Computed values

compound & symmetry & functional & remark & energy of mixing ΔE_mix (reference states: ZrC and TiC, both in space group Fm-3m) [meV per atom] \\
\hline
ordered Zr0.5Ti0.5C & P4/mmm & WC & doubtful: it includes the strain energy of another functional's geometry & 99.47 \\
ordered Zr0.25Ti0.75C & Pm-3m & WC & doubtful: it includes the strain energy of another functional's geometry & 81.13 \\